DFT results

Calculations on the reaction Al(CH3CH(CH2)CH3)3* + Ti(N(CH3)2)2Cl2* → Al(CH3CH(CH2)CH3)3Cl* + Ti(N(CH3)2)2Cl* on Al-terminated Al3Ti(110) with rev-vdW-DF2 yield a d_TS(Ti-Cl), breaking bond of 2.96 Å, a d(Al–Cl) at the transition state for the incipient bond of 3.17 Å, a magnitude of the imaginary vibrational wavenumber at the saddle point, slab kept rigid of 53 cm-1, a net QTAIM charge on the adsorbate in the transition state of -1.39 e and a ZPE correction to E_a,fwd of -0.07 eV.
Calculations on the TiCl2* + H* -> TiCl* + HCl* step on the Si-terminated C54-TiSi2(111) slab with rev-vdW-DF2 yield a d_TS(Ti-Cl), breaking bond of 3.72 Å, a d(Cl–H) at the transition state for the incipient bond of 1.55 Å, a magnitude of the imaginary vibrational wavenumber at the saddle point, slab kept rigid of 451 cm-1, a net QTAIM charge on the adsorbate in the transition state of 0.32 e and a ZPE correction to E_a,fwd of -0.09 eV.